Formula & Space group & Method & Result \\
\hline
Mn₂MgF₆ & R-3 & r2SCAN+U & Mg c-axis RMS displacement at 298 K 0.098 Å; rms displacement of Mg perpendicular to c at 298 K 0.127 Å; Mn c-axis RMS displacement at 298 K 0.111 Å; rms displacement of Mn perpendicular to c at 298 K 0.123 Å; F c-axis RMS displacement at 298 K 0.124 Å; rms displacement of F perpendicular to c at 298 K 0.142 Å \\
Ca3Rh8B6 & Fmmm & r2SCAN & temperature coefficient of resistivity at room temperature 0.41 % per K; resistivity ρ at T = 77 K 3.0 μΩ cm; 8 nm wire resistivity at room temperature along the best of three axes 44 μΩ cm; current-weighted electron mean free path at room temperature 9.8 nm; transport relaxation time τ_tr (Drude model, 300 K) 17 fs; electronic thermal conductivity from the Wiedemann–Franz law at room temperature 29 W/(m·K) \\
CuIn3As2Te2 & P-4m2 & r2SCAN+rVV10 & nearest-neighbour Cu–Te distance 2.56 Å; nearest-neighbour In–As distance 2.64 Å \\
InAgS₂ & R-3m & r2SCAN & specific heat capacity at constant volume c_V (T = 298 K) 0.330 kJ/(kg K) \\